First-principles data

[optB88-vdW//rev-vdW-DF2] CHOH adsorbed on the Mo(110) surface precovered with 6.2 × 10^14 O atoms/cm², 1.12 nm² of surface per periodic cell (remark: the same calculation in rev-vdW-DF2 missed its lab check on clean surfaces): formation energy relative to CH4(g), H2O(g) and H2(g) = 1.22 eV
[RPBE//rev-vdW-DF2] RuO(EtCp) adsorbed on Ru(0001) (remark: the same calculation in rev-vdW-DF2 missed its lab check): reaction energy to form it from solid ruthenium and gaseous CH4, H2O and H2 = 8.23 eV